Calculated properties

Calculations on a C atom (in CH3; bonded to 3 H, and to 3 Mo of the surface) of reacted AlMe3 (split into C2H6Al (on O) and CH3 (on Mo)) on Mo(110) surface with a 1/2 ML (2×1) oxygen overlayer in threefold sites (adsorbate coverage of 0.89 per nm²) with PBEsol ΔSCF on r²SCAN+rVV10 geometries (remark: not checked against measurements; other products may be lower) yield a C 1s binding energy shift relative to C bonded to 3 H and Al in gas-phase trimethylaluminum, with the work function of the adsorbate-free surface added of -0.53 eV.
Calculations on Ti substituting for Al at the Σ3 (112)[11̄0] symmetric tilt grain boundary in L1_2 Al₃Sc (solute coverage of one atom per 1.64 nm²) with PBEsol (remark: not checked against measurements) yield a solute segregation energy to the energetically preferred site from a substitutional site in bulk Al₃Sc (negative if bound) of -1.25 eV.
With r²SCAN, we obtain for an O atom (bonded to 2 In and 1 Zn; 2.71 Å from the defect) at interstitial H (charge -1; as H on metal; nearest metals Zn at 1.7 Å, In at 1.9 Å, Zn at 2.7 Å, Ga at 2.9 Å and Zn at 3.4 Å) in amorphous oxide with a metal composition of In:Ga:Zn = 1:1:2 (remark: not checked against measurements; a learned potential made the glass; usually not the lowest form at this charge; includes a lasting rearrangement of the glass; without the cell's charged background, about 0.2 eV higher per unit of positive charge; with the core hole its sign may differ) an initial-state O 1s core-level shift (CLS) from the mean O binding energy in the defect-free film of -0.54 eV and an O 1s binding energy shift in the initial-state approximation, relative to the same atom without the defect of -0.13 eV.
With r²SCAN-D4//ωB97X-D3(BJ), we obtain for the gas-phase dissociative electron attachment e⁻ + SiMe(SiH3) → Si(SiH3)⁻ + CH3 (remark: not checked against measurements) a thermochemical reaction threshold ΔE(0 K) of 0.86 eV.
With r²SCAN + harmonic transition-state theory, we obtain for a Si dangling bond with two Ge back bonds and one Si back bond near the interface between a HfO₂/SiO₂ stack and Si₀.₇₅Ge₀.₂₅(001) strained to the Si lattice constant (0.6 Å into the Si0.75Ge0.25 from interface 4, the lower (001) face of Si0.75Ge0.25 against SiO2, total charge 0, reaction: Si-F + H2O → Si-OH + HF) (remark: one path at one site in one model; only H's modes are counted, with one too many at the saddle; no tunnelling; not checked against measurements) a hydrogen/deuterium rate ratio of the forward reaction at 125 °C of 2.2, a hydrogen/deuterium rate ratio of the forward reaction at 400 °C of 1.6, a kinetic isotope effect on the reverse rate constant, kH/kD, at 125 °C of 1.7 and a kinetic isotope effect on the reverse rate constant, kH/kD, at 400 °C of 1.3.
With transition-state theory on r²SCAN+rVV10, we obtain for the reaction O-[C8H11O2Si]* + MoCl5 → O-MoCl4* + [C8H11O2Si]Cl at a full inhibitor layer of trimethoxy(phenyl)silane (bound by SiPh(OMe)3 + H* → SiC8H11O2* + CH4O; 2.1 per nm²) on amorphous SiO₂ with 4.1×10¹⁴ OH/cm² (A = 1.45 nm², P = 10 Pa) (remark: not checked against measurements; an unconfirmed saddle; one patch of a glass that a learned potential made; the slab has a lower form; with estimated vibrations) a log10(A / s⁻¹) for the reaction from the adsorbed state at 400 °C of 11.8 and a log10(k/s⁻¹) from the adsorbed state at 400 °C of -3.7.
With PBEsol, we obtain for perovskite-type KNbO₃ (coherently strained (001) film, biaxial ε∥ = -3%, P4mm symmetry, referred to pseudocubic axes with b ≥ a) (remark: the same calculation in PBEsol on the r2SCAN+rVV10 structure missed its lab check) an a-axis high-frequency permittivity ε∞ of 5.75, an ε∞ along b of 5.75 and a c-axis electronic dielectric constant of 4.48.
Calculations on an isolated pair of neutral Cl and Sb atoms (lowest electronic state found, the interaction energy over the bare nuclei's repulsion) with scalar-relativistic r²SCAN (remark: not checked against measurements) yield a screening function at an interatomic distance of 2 Å of -0.000303 and a screening function at an interatomic distance of 2.2 Å of -0.000545.
Calculations on the gas-phase reaction [ZrPh4]2 → 2 ZrPh4 with a collision-limit estimate on PBE0-D3(BJ) (remark: not checked against measurements; at the collision or kT/h limit) yield a log10 of an upper bound on the high-pressure rate constant in s⁻¹ at 200 °C of 13.0 and a log10 of an upper bound on the high-pressure rate constant in s⁻¹ at 300 °C of 13.1.
With r²SCAN, we obtain for slip by 1/2[1-10] on (110) in cubic Hf1 N1 [Fm3̄m, #225] (3% out-of-plane tensile strain, with work against the resulting constant stress counted in the energy) (remark: not checked against measurements) an unstable stacking fault energy γ_usf with relaxation only normal to the slip plane of 896 mJ/m², a position of the unstable stacking fault as a fraction of the slip vector (normal relaxation only) of 0.25 and an ideal shear strength (atoms relaxed only normal to the slip plane) of 18.40 GPa.
With r²SCAN + SOC + Boltzmann transport with a constant mean free path, we obtain for orthorhombic B4 Os5 Sc2 [Pbam, #55] (r2SCAN-relaxed structure, c < a < b) (remark: the same calculation in r2SCAN missed its lab check; so anisotropic that a polycrystal's value can lie far from the mean) an apparent carrier density 1/(e·abs(⟨RH⟩)) at 295 K of 0.718 ×10²² cm⁻³ and a carrier Hall mobility normalised to a mean free path of 1 nm at 295 K of 1.60 cm²/(V s).
Calculations on single Sn atom on free-standing ML 1H-MoTe₂ with one empty Te column (adsorbed state, relaxed) with r²SCAN+rVV10 yield a Sn Bader charge of 0.25 e, a Sn magnetic moment (Hirshfeld) of 0.27 μ_B, a net spin moment of 2 μ_B and a distance of closest approach between Sn and Mo atoms of 2.91 Å.
Calculations on an In atom (bonded to 4 O at 2.03 to 2.11 Å) in amorphous InGaZnO4 of low density (5.24 g/cm³) (defect-free, quenched sample 1) with HSE06 on r²SCAN geometries (remark: such values missed their lab check, which had only other elements; a learned potential made the glass) yield a ¹¹⁵In NMR quadrupolar coupling parameter C_Q of 287 MHz.
Calculations on Bi_N defect in a freestanding h-BN monolayer with HSE06 (remark: the conduction band edge is a weakly bound state; such values missed their lab check) yield an E_CBM - E(+/0) of 5.32 eV and an E_CBM - E(0/−) of 0.25 eV.
Calculations on an unsupported (001) nanosheet comprising 2 cationic layers of orthorhombic Pca21-Hf₀.₅Zr₀.₅O₂ (polar c axis, layer-by-layer Hf/Zr ordering, 2 adsorbed H₂O per face per 26 Å² surface unit cell) with HSE06 on r²SCAN+rVV10 geometries (remark: not checked against measurements; includes the effect of the field from its faces' net charge; it may have no barrier to the lower form; only metastable) yield a slab energy in excess of the bulk crystal and free H₂O at 0 K, divided by the total area of both surfaces of 0.037 J/m2 and a total energy referenced to the bulk monoclinic (P21/c) crystal and isolated H₂O molecules at T = 0 K of 97.5 meV per cation.
With ωB97M-V//ωB97X-D3(BJ), we obtain for the gas-phase dissociation Ph⁻ → C6H4 (SMILES c1ccccc#1) + H⁻ (parent molecule: phenyl radical) (remark: not checked against measurements) a ΔE of dissociation at 0 K of 3.99 eV.
With transition-state theory on rev-vdW-DF2//r²SCAN+rVV10, we obtain for the reaction H* + H* → H2(g) (recombinative desorption) at the two atoms of one dimer (Si-H and Si-H) on otherwise unpassivated Si(001)-(2×1) (slab model with a 2.36 nm² lateral cell) (remark: r2SCAN+rVV10 missed its lab check on barriers) a base-10 logarithm of the barrier-crossing rate constant in s⁻¹ at 400 °C of -3.4, a base-10 logarithm of the barrier-crossing rate constant in s⁻¹ at 600 °C of 0.5, a base-10 logarithm of the barrier-crossing rate constant in s⁻¹ at 800 °C of 2.9 and a base-10 logarithm of the barrier-crossing rate constant in s⁻¹ at 1000 °C of 4.6.
Calculations on the gas-phase reaction Sr(NEt2)2 → SrH(NEt2) + EtN=CHMe with transition-state theory on PBE0-D3(BJ) (remark: not checked against measurements; the saddle lies below the separated products) yield a log10 of the first-order rate coefficient at the high-pressure limit, in s⁻¹, at 200 °C of 1.7, a log10 of the first-order rate coefficient at the high-pressure limit, in s⁻¹, at 300 °C of 4.1 and a log10 of the first-order rate coefficient at the high-pressure limit, in s⁻¹, at 400 °C of 5.4.
With r²SCAN+rVV10, we obtain for the reaction P=O + H2O → P(OH)-OH of one molecule with one P=O bond in Si₂₈B₆P₄O₇₅ glass (a borophosphosilicate with Si, B and P in the atomic proportions 14:3:2) (at one 1.45 Å bond picked as typical, with the attacked P bonded to O at 1.45, O at 1.57, O at 1.57 and O at 1.58 Å, and the double bond's O to P at 1.45 Å, the 2nd of 2 such, before the molecule comes) (remark: the glass is a bond-switching model) a Bader charge on P at the site of attack of 3.75 e and a q_Bader(double-bond O) of -1.46 e.
With ωB97M-V//ωB97X-D3(BJ), we obtain for SiBr₄ + Si₂H₆ → SiHBr₃ + SiH₃SiH₂Br (gas-phase ligand exchange) (remark: not checked against measurements) a Δ‡H at 298 K (singlet PES, referenced to separated reactants) of 174.2 kJ mol⁻¹.
Calculations on the reaction Si-H + H2O → Si-OH + H2 of one molecule with one Si-H bond in amorphous SiCN:H with a hydrogen content of 39 at.% (simulation cell Si₃₆N₂₂C₂₈H₅₄) (at one 1.5 Å bond picked for a low transition state, with the attacked Si bonded to 1 H, 1 N and 2 C, and the leaving H to 1 Si, before the molecule comes) with r²SCAN+rVV10 (remark: the glass is a bond-switching model) yield a Bader charge on Si at the site of attack of 2.83 e and a Bader charge of the leaving hydrogen of -0.68 e.
With r²SCAN+rVV10, we obtain for zinc blende GaN with Lu on 4.17% of the cation sites (stress-free, one quasi-random Ga46Lu2N48 cell) (remark: not checked against measurements) a lattice parameter a of 4.515 Å.
With DD-PBE0 on HSE06 geometries, we obtain for v_Al in alpha-Al₂O₃ [R3̄c, #167] (charge -1, spin 1, about C1 symmetry, nucleus: Al with 6 O at 1.76 to 2.08 Å, 1.94 Å from the atom with the most spin, mean of 2 alike) an aluminum-27 nuclear quadrupole coupling eQV_zz/h of -6.08 MHz and a spin-up minus spin-down electron count in the atom's Voronoi cell of -0.006 electrons.
With LDA on r²SCAN+rVV10 geometries, we obtain for a short-circuited IrAl(110)/ZrO₂(001)/IrAl(110) capacitor with a ferroelectric Pca2_1 film (single-domain slab with 8 cation planes, IrAl in the CsCl structure strained to fit it, atomically abrupt interfaces, polarization measured from the cubic fluorite structure) (remark: the same calculation in HSE06 missed its lab check; sensitive to the k-mesh) an electron Schottky barrier height with polarization pointing away from the interface of 1.59 eV, an n-type Schottky barrier with polarisation pointing towards the interface of 1.70 eV, an EF − EV at the interface that the polarisation points away from of 2.23 eV and a Schottky barrier for holes ΦBp (P toward the contact) of 2.12 eV.